{"compound": "monoclinic scandium orthoaluminate (ScAlO3)", "space_group": "C2/m", "system": "(1 0 0) face, t_film = 18.5 Å", "method": "PBEsol", "γ_surf [J/m2]": 0.62}